{"formula": "Ag₂BaSe₂SiTe₂", "sg": "Fmm2", "case": "Br-on-Se substitution (Br_Se), 1-in-8 replacement", "xc": "HSE06", "calculated widest gap in the density of states around E_F [eV]": 0.867, "calculated ε(lowest unoccupied) − ε(highest occupied) [eV]": 0.000}